Computed values

gaseous Co(iPr-amd)2, name: bis(N,N'-diisopropylacetamidinato)cobalt; ωB97M-V//ωB97X-D3(BJ) (remark: not a one-electron transition, so may not be a spectrum's first strong band); Co 3d share of the orbital emptied by vertical ionization 95 %; root-mean-square radius of the orbital emptied by vertical ionization 0.8 Å